Calculated properties

| Formula | Case | Theory | Remark | Energy of the reaction end point, taking the isolated charge-neutral passivated site plus HCl(g) as zero [eV] |
|---|---|---|---|---|
| near-interface Ga dangling bond backed by three N, SiO2 on the polar faces of Al0.25Ga0.75N | 0.6 Å into the Al0.25Ga0.75N from interface 1, the metal face, (0001), of Al0.25Ga0.75N against SiO2, total charge 0, reaction: among the atoms of Ga-H + HCl, a step that breaks Ga-O, Ga-H and Cl-H and forms Al-Cl and H-H | RPBE | one path at one site in one model; an end point may not be fully relaxed; may include a change elsewhere in the stack; the path dips below its end; not checked against measurements | 0.48 |